Within HSE06, V_Se[0] (site 1 of 2) in Sr5SSe4 [I4/mmm] (30-atom simulation cell, with respect to the elemental phases) (remark: doubtful: it includes the strain energy of another functional's geometry) is found to have a defect formation energy of 4.92 eV.